First-principles data

crystal & space group & system & functional & isotropic component of the boron-11 hyperfine interaction [MHz] & dipolar hyperfine coupling T of ¹¹B (A∥ = a_iso + 2T) [MHz] & integrated spin magnetization in the atom's Voronoi volume [electrons] \\
\hline
boron nitride (BN) & F-43m & vacancy–Mg complex (V_N–Mg_B), charge +1, spin 1/2, about C3v symmetry, nucleus: B with 4 N at 1.55 to 1.57 Å, 2.56 Å from the atom with the most spin, mean of 3 alike & PBEsol on HSE06 geometries & 2.21 & 0.64 & 0.003 \\